Calculated properties

formula  case  theory  remark  result
amorphous In-Ga-Zn-O (In:Ga:Zn = 4:2:3)  In atom (bonded to 6 O at 2.09 to 2.45 Å), defect-free, quenched sample 2  HSE06 on r²SCAN geometries  such values missed their lab check, which had only other elements; a learned potential made the glass  indium-115 quadrupolar coupling C_Q 214 MHz
InGaZnO₄ in the amorphous phase  In atom (bonded to 6 O; 3.08 Å from the defect) at interstitial H (charge +1; as a hydroxyl; nearest metals Ga at 2.5 Å, Zn at 2.5 Å, Zn at 2.5 Å, Zn at 2.6 Å and Ga at 3.0 Å)  LAK on r²SCAN geometries  such values missed their lab check, which had only other elements; a learned potential made the glass  indium-115 quadrupolar coupling C_Q -182 MHz
a-In-Zn-O (cation ratio In:Zn = 1:2)  In atom (bonded to 4 O and 1 H; to 5 O without the defect; 1.93 Å from the defect) at an O vacancy holding one H (charge +1; as H on metal; the missing O was bonded to 4 In; nearest metals In at 1.9 Å, In at 2.2 Å, In at 2.5 Å, Zn at 2.9 Å and In at 2.9 Å)  HSE06 on r²SCAN geometries  such values missed their lab check, which had only other elements; a learned potential made the glass  indium-115 quadrupolar coupling C_Q 294 MHz
amorphous In-Ga-Zn oxide (In:Ga:Zn = 3:1:2)  In atom (bonded to 5 O; to 6 O without the defect; 2.54 Å from the defect) at interstitial H (charge +1; as a hydroxyl; nearest metals Zn at 2.5 Å, In at 2.5 Å, Zn at 2.7 Å, In at 2.8 Å and Ga at 3.5 Å)  r²SCAN  such values missed their lab check, which had only other elements; a learned potential made the glass; includes a lasting rearrangement of the glass  indium-115 quadrupolar coupling C_Q -79 MHz; quadrupolar asymmetry parameter ηQ 0.69
amorphous In-Ga-Zn oxide (In:Ga:Zn = 2:1:1)  In atom (bonded to 6 O at 2.10 to 2.31 Å), defect-free, quenched sample 6  r²SCAN  such values missed their lab check, which had only other elements; a learned potential made the glass  indium-115 quadrupolar coupling C_Q 138 MHz; quadrupolar asymmetry parameter ηQ 0.51
amorphous In-Ga oxide (In:Ga = 2:1)  In atom (bonded to 6 O at 2.00 to 2.46 Å), defect-free, quenched sample 2  r²SCAN  such values missed their lab check, which had only other elements; a learned potential made the glass  indium-115 quadrupolar coupling C_Q -303 MHz; quadrupolar asymmetry parameter ηQ 0.78
amorphous In-Ga-Zn oxide (In:Ga:Zn = 10:1:1)  In atom (neighbours O at 2.03, 2.10, 2.19 and 2.31 Å; H at 1.85 Å; nearest metal Ga at 3.16 Å; 1.85 Å from the defect) at an O vacancy holding one H (charge +1; as H on metal; the missing O was bonded to 4 In; nearest metals In at 2.0 Å, In at 2.3 Å, In at 2.6 Å, In at 2.7 Å and Ga at 3.4 Å)  HSE06 on r²SCAN geometries  such values missed their lab check, which had only other elements; a learned potential made the glass  indium-115 quadrupolar coupling C_Q -287 MHz; quadrupolar asymmetry parameter ηQ 0.37
amorphous In2O3  In atom (bonded to 5 O; 3.58 Å from the defect) at an O vacancy holding two H (charge +2; as one H on metal and a hydroxyl; the missing O was bonded to 4 In; nearest metals In at 2.1 Å, In at 2.5 Å, In at 2.8 Å, In at 2.9 Å and In at 3.5 Å)  LAK on r²SCAN geometries  such values missed their lab check, which had only other elements; a learned potential made the glass; the sign means little, as η is near 1  indium-115 quadrupolar coupling C_Q 160 MHz
a-In-Zn-O (cation ratio In:Zn = 2:1)  In atom (bonded to 5 O; 3.56 Å from the defect) at an O vacancy holding one H (charge +1; as H on metal; the missing O was bonded to 4 In; nearest metals In at 2.1 Å, In at 2.2 Å, In at 2.6 Å, In at 3.0 Å and In at 3.5 Å)  HSE06 on r²SCAN geometries  such values missed their lab check, which had only other elements; a learned potential made the glass  indium-115 quadrupolar coupling C_Q 352 MHz
amorphous In-Ga-Zn oxide (In:Ga:Zn = 1:3:2)  In atom (bonded to 5 O at 2.00 to 2.24 Å), defect-free, quenched sample 2  HSE06 on r²SCAN geometries  such values missed their lab check, which had only other elements; a learned potential made the glass  indium-115 quadrupolar coupling C_Q -276 MHz
amorphous In-Ga-Zn-O (In:Ga:Zn = 2:2:1)  In atom (bonded to 6 O; 3.92 Å from the defect) at interstitial H (charge -1; as H on metal; nearest metals Zn at 1.9 Å, In at 1.9 Å, In at 2.1 Å, In at 3.2 Å and In at 3.3 Å)  HSE06 on r²SCAN geometries  such values missed their lab check, which had only other elements; a learned potential made the glass; usually not the lowest form at this charge  indium-115 quadrupolar coupling C_Q -229 MHz
a-In-Ga-O (cation ratio In:Ga = 3:1)  In atom (neighbours O at 2.17, 2.20, 2.24, 2.26, 2.27 and 2.33 Å; nearest metal Ga at 2.94 Å; 1.98 Å from the defect) at an O vacancy (charge +2; the missing O was bonded to 4 In; nearest metals In at 2.0 Å, In at 2.2 Å, In at 2.3 Å, In at 3.0 Å and Ga at 3.2 Å)  HSE06 on r²SCAN geometries  such values missed their lab check, which had only other elements; a learned potential made the glass; the sign means little, as η is near 1  indium-115 quadrupolar coupling C_Q -97 MHz; quadrupolar asymmetry parameter ηQ 0.96
amorphous In-Ga-Zn-O (In:Ga:Zn = 4:1:1)  In atom (neighbours O at 2.11, 2.15, 2.17, 2.21 and 2.27 Å; nearest metal Ga at 3.29 Å; 2.17 Å from the defect) at an O vacancy (charge +2; the missing O was bonded to 3 In and 1 Ga; nearest metals In at 2.2 Å, Ga at 2.2 Å, In at 2.4 Å, In at 2.7 Å and Zn at 3.0 Å)  r²SCAN  such values missed their lab check, which had only other elements; a learned potential made the glass; includes a lasting rearrangement of the glass  indium-115 quadrupolar coupling C_Q -129 MHz; quadrupolar asymmetry parameter ηQ 0.32
amorphous In-Ga-Zn-O (In:Ga:Zn = 2:1:2)  In atom (bonded to 6 O; 3.33 Å from the defect) at interstitial H (charge -1; as a hydroxyl; nearest metals Ga at 2.3 Å, In at 2.4 Å, In at 2.6 Å, Zn at 2.7 Å and In at 2.9 Å)  LAK on r²SCAN geometries  such values missed their lab check, which had only other elements; a learned potential made the glass; metals trap two of the electrons, and in HSE06 such forms are almost never as stable as charge +1; the sign means little, as η is near 1  indium-115 quadrupolar coupling C_Q -150 MHz
amorphous In-Ga-Zn-O (In:Ga:Zn = 3:1:1)  In atom (bonded to 6 O; 3.11 Å from the defect) at interstitial H (charge +1; as a hydroxyl; nearest metals In at 2.6 Å, In at 2.7 Å, Zn at 2.9 Å, In at 2.9 Å and In at 3.1 Å)  r²SCAN  such values missed their lab check, which had only other elements; a learned potential made the glass  indium-115 quadrupolar coupling C_Q 253 MHz; quadrupolar asymmetry parameter ηQ 0.49
amorphous In-Ga-Zn-O (In:Ga:Zn = 2:3:1)  In atom (bonded to 6 O; 3.64 Å from the defect) at an O vacancy holding one H (charge -1; as H on metal; the missing O was bonded to 1 In, 2 Ga and 1 Zn; nearest metals Zn at 1.5 Å, Ga at 1.8 Å, Ga at 2.1 Å, Zn at 2.6 Å and In at 3.6 Å)  r²SCAN  such values missed their lab check, which had only other elements; a learned potential made the glass; metals trap two of the electrons, and in HSE06 such forms are almost never as stable as charge +1  indium-115 quadrupolar coupling C_Q -164 MHz; quadrupolar asymmetry parameter ηQ 0.73
a-In-Ga-O (cation ratio In:Ga = 1:1)  In atom (bonded to 6 O; 3.89 Å from the defect) at an O vacancy (charge 0; the missing O was bonded to 3 In and 1 Ga; nearest metals Ga at 1.8 Å, In at 1.8 Å, In at 2.2 Å, In at 2.5 Å and Ga at 3.3 Å)  HSE06 on r²SCAN geometries  such values missed their lab check, which had only other elements; a learned potential made the glass  indium-115 quadrupolar coupling C_Q -191 MHz
a-In-Ga-O (cation ratio In:Ga = 1:2)  In atom (bonded to 7 O at 2.05 to 2.56 Å), defect-free, quenched sample 1  HSE06 on r²SCAN geometries  such values missed their lab check, which had only other elements; a learned potential made the glass; the sign means little, as η is near 1  indium-115 quadrupolar coupling C_Q -163 MHz
amorphous In-Ga-Zn oxide (In:Ga:Zn = 5:1:3)  In atom (bonded to 4 O; to 5 O without the defect; 2.19 Å from the defect) at an O vacancy (charge 0; the missing O was bonded to 4 In; nearest metals In at 1.8 Å, In at 2.2 Å, In at 2.3 Å, In at 2.5 Å and In at 3.7 Å)  HSE06 on r²SCAN geometries  such values missed their lab check, which had only other elements; a learned potential made the glass  indium-115 quadrupolar coupling C_Q 279 MHz